Calculated properties

When SiH2Cl2 adsorbed on Co/Si-terminated CoSi(100) precovered with 3.2 Me-amd per nm² (1.56 nm² cell, Me-amd: N,N'-dimethylacetamidinate) is calculated with rev-vdW-DF2 (remark: it may split as it lands; the layer has a lower arrangement that the search missed), the net Bader charge of the adsorbate is -0.02 e, the work function shift upon adsorption is 0.25 eV and the wavenumber of the stiffest harmonic adsorbate mode is 2225 cm^-1.
We ran r²SCAN on Cr diffusing by the vacancy mechanism in MoP [P-6m2] (substitutional on the Mo site, paired with V_Mo) and found that its net Bader charge of the Cr atom in the transition state is 0.91 e, its transition-state chromium magnetic moment is 1.52 Bohr magnetons, its relaxation volume at the saddle point is 1.1 Å³ and its minimum Cr-P distance at the transition state is 2.39 angstrom.
When a 5-atom Bi cluster on bare RuO2(110) (unreacted with the surface) is calculated with r2SCAN+rVV10 (remark: this method missed its lab check; the slab's magnetism may be an artefact), the E(heaped or upright) − E(flat-lying) is 0.62 eV.
When TiCp2 adsorbed on Si/Ti-terminated C54-TiSi2(131) (axes a < b < c) is calculated with rev-vdW-DF2 (remark: this method missed its lab check; an adsorbate's ring lies on the surface, and has nearly left its metal), the formation energy relative to Ti(s), CH4(g) and H2(g) is 7.40 eV.
We ran r2SCAN-D4/SMD//B3LYP-D4 with no outer waters on C2H3N3 binding to [Pd(C2H3N3)(H2O)3]²⁺ in water (giving [Pd(C2H3N3)2(H2O)2]²⁺ + H2O) (ligand, in any protonation state: 1,2,4-triazole) (remark: the same calculation in ωB97M-V/SMD missed its lab check; the method's mean absolute error on like measurements is 10.1 log units) and found that its log10 K_assoc at T = 25 °C is 9.0.
When the etch step *PH2 + *PH → *P + PH3(g) (PH3 forming from PH2 and a neighbouring PH; once the site has reacted with 3 HBr) on clean GaP(110) surface (1.25 nm² supercell) is calculated with RPBE//r2SCAN+rVV10 (remark: not checked against measurements; the initial surface may have a lower form), the E_act is 1.83 eV.
When a Ga atom (bonded to 4 O at 1.81 to 1.90 Å) in Ga-Zn-O in the amorphous phase (Ga:Zn at. ratio 1:2) (melt-quench model no. 7, without defects) is calculated with LAK on r2SCAN geometries (remark: such values missed their lab check; a learned potential made the glass), the ⁷¹Ga quadrupolar coupling constant C_Q is -17.4 MHz.
We ran HSE06 ΔSCF on r2SCAN+rVV10 geometries on an F atom (in C2F3O2; bonded to C; one of 3 alike) of reacted CF3COOH (split into C2F3O2 (on Hf) and H (on O)) on bare monoclinic-phase HfO2 (-111) substrate (surface coverage 0.76 nm⁻²) (remark: not checked against measurements; other products may be lower) and found that its F 1s binding energy minus that of F bonded to C in gaseous CF3COOH is -1.35 eV.
We ran a mean-field microkinetic model on r2SCAN+rVV10//rev-vdW-DF2 (worse than guessing on published processes) on the thermal ALD cycle RuH2(PF3)4 / purge / O2 / purge for Ru on Ru(0001) (doses: 10 Pa for 2 s then 100 Pa for 10 s, with 5 s purges) (remark: this model missed its lab check; no growth of Ru, with solid RuO2 favoured; that may be false, as this functional puts deposition too far uphill) and found that its net areal density of Ru atoms added per cycle at 300 °C is 0.00 atoms/nm².
When a vacant O site with 2 N occupying 2 adjacent O sites, near the amorphous HfO2/amorphous InGa3Zn2O8 interface (0.7 Å into the a-InGa3Zn2O8 from interface 1) is calculated with HSE06 (remark: one site in one model; involves a charge at which two N have bonded as N2 or its anion; the defect moves or rebonds away from this site), the total spin magnetic moment (q = +6) is 0.00 Bohr magnetons.
We ran PBEsol on r2SCAN geometries on the point defect Zr_Ta in Ta4N5 [I4/m] (remark: not checked against measurements) and found that its heat of solution of zirconium (references: bulk Zr and bulk Ta) is -1.09 eV.
When W_Sn-doped Zn2SnO4 (P4122) at 6.25% Sn-site occupancy, 7.7×10²⁰ cm⁻³ (regularly spaced neutral dopants, constrained to the pristine r2SCAN cell, no SO coupling) is calculated with TASK on r2SCAN geometries (remark: not checked against measurements; one dopant per cell can't show mixed charge states; dopant states pin the Fermi level, so the carrier count is an estimate), the ratio of free-electron concentration to dopant concentration is 0.41.
When an O atom (bonded to 2 In and 2 Ga at 1.90 to 2.46 Å) in In-Ga-Zn oxide (amorphous, 1:4:1 metal atomic ratio) (melt-quench model no. 5, without defects) is calculated with LAK on r2SCAN geometries (remark: such values missed their lab check; a learned potential made the glass), the ¹⁷O NMR quadrupolar coupling parameter C_Q is 2.01 MHz.
We ran harmonic transition-state theory on rev-vdW-DF2 on the reaction MoH2(EtCp)2* → MoH(EtCp)2* + H* on Mo(110) precovered with 9.1 CO per nm² (1.75 nm² cell) (remark: this method missed its lab check on clean surfaces' barriers; an adsorbate's ring lies on the surface, and has nearly left its metal; an adsorbed state may be short-lived; may be too fast, as any rise to the separated fragments isn't counted) and found that its base-10 logarithm of the forward reaction rate constant in s⁻¹ at 200 °C is 9.9, its base-10 logarithm of the forward reaction rate constant in s⁻¹ at 300 °C is 10.5 and its base-10 logarithm of the forward reaction rate constant in s⁻¹ at 400 °C is 11.0.
When a free-standing 0.62 nm diameter [100] nanowire of Al3Hf [I4/mmm] (D022 structure, 7 atoms per repeat, as Al5Hf2) is calculated with r²SCAN (remark: magnetic here, unlike the bulk, perhaps spuriously; another spin state competes), the DOS at EF is 0.290 states/(eV atom).
When the point defect Sc_Cu in Cu2O [Pn-3m] (using elemental reference phases for the atomic chemical potentials) is calculated with rev-vdW-DF2 with HSE06 band edges (remark: not checked against measurements), the defect formation energy with EF halfway between the VBM and CBM is -3.05 eV and the thermodynamically stable charge state at EF = E_VBM + Eg/2 is 2 e.
When the reaction BH3(g) + H* → BH2* + H2(g) (exchange with a surface group; the two bonds swap partners) at a surface Sn atom next to Ge on H-covered Ge(001)-2×1 (2.56 nm² cell) is calculated with ωB97M-V//r2SCAN+rVV10 (remark: not checked against measurements; no saddle was found), the activation barrier relative to the adsorbed state is 0.89 eV.
We ran r2SCAN-D4//ωB97X-D3(BJ) on the gas-phase insertion TaH3Cp2 + GeH2 → TaH2(GeH3)Cp2 (remark: the same calculation in ωB97M-V missed its lab check on activation energies) and found that its 298 K activation enthalpy for the singlet channel measured from the separated-reactant asymptote is -103.1 kJ/mol.
When boron ingress at the (100) face of tungsten (1.2 B atoms per nm², from the lowest-energy adsorption site to the lowest-energy subsurface site at depth ≤ 2.15 Å) is calculated with r2SCAN+rVV10 on rescaled rev-vdW-DF2 geometries (remark: not checked against measurements; the saddle leads to a state with a displaced host atom), the zero-point-exclusive overall barrier height is 2.57 eV.
When diffusion of Th within the plane of the Σ3 (112)/[1-10] symmetric tilt GB of FCC Ir is calculated with r²SCAN (remark: this method missed its lab check), the energy difference between substitutional Th and the most stable state of Th there is 0.31 eV and the E(Th_Ir + V_Ir pair) − E(most stable Th state there) is 0.00 eV.
We ran r2SCAN+rVV10 on the band of the antisymmetric deformation of CH3 bonded to N (mixed with the umbrella of CH3 bonded to N; 12 modes per cell) at the reacting site after the step Si-H* + Hf(NMe2)4 → Si-Hf(NMe2)3* + HNMe2 on (0001)-oriented SiC (4H polytype) with one hydrogen atom bonded to each uppermost silicon atom (1.0 nm² supercell) (remark: the product may have lower forms) and found that its harmonic wavenumber of the lowest mode in the band is 1455 cm^-1, its ν̃_harm of the band's highest-wavenumber component is 1508 cm^-1, its harmonic vibrational frequency for an electric field normal to the surface is 1469 cm^-1 and its IR frequency in the harmonic approximation, with the E-field along the surface is 1478 cm^-1.
When La on Ta's site in amorphous Ni50Ta50 (mean over sites) is calculated with RPBE on r2SCAN geometries (remark: not checked against measurements; a learned potential made the glass; only 2 sites gave a value), the E_sub (vs. bulk La and bulk Ta) is 2.44 eV.
We ran r²SCAN on monoclinic (P21/c) Hf0.5Zr0.5O2 with Y on 12.5% of the cation sites and compensating vacancies on 3.12% of the O sites (clamped to the polar phase's (001) plane at -2% biaxial strain, in its own lowest orientation, one quasi-random Hf14Zr14Y4O62 cell) (remark: not checked against measurements) and found that its energy relative to the polar o-phase (Pca2_1) film is -13.1 meV per formula unit.
When a regular Si-O bond near the interface of SiO2 on relaxed Si0.25Ge0.75(001) (0.4 Å into the Si0.25Ge0.75 from interface 1, total charge 0, reaction: Si-O + H2 → Si-H + H-O) is calculated with HISS (remark: one path at one site in one model; not checked against measurements), the Ea,fwd is 2.35 eV.